* Fe1 P1 Ta4 (space group No. 124), neutral Fe monovacancy (V$_{\mathrm{Fe}}$), calculated in a cell of 24 atoms: r2SCAN average outward relaxation of the first-neighbor shell around the defect -0.024 Å, maximum change in position of a host atom 0.070 Å